Simulation summary

LaZrTaN3 (P21/m) by r²SCAN -> ω_p 2.83 eV, RMS Fermi velocity 3.74 ×10⁵ m/s, ρ·λ 23.9 ×10⁻¹⁶ Ω m², smallest principal plasma frequency 2.21 eV, plasma frequency along the direction where it is highest 3.56 eV, ρ_0λ along the best axis 15.6 ×10⁻¹⁶ Ω m²
monoclinic IrGeAs (P21/c) by r²SCAN -> ω_p 0.41 eV, RMS Fermi velocity 2.12 ×10⁵ m/s, ρ·λ 683 ×10⁻¹⁶ Ω m², smallest principal plasma frequency 0.35 eV, plasma frequency along the direction where it is highest 0.45 eV, ρ_0λ along the best axis 613 ×10⁻¹⁶ Ω m²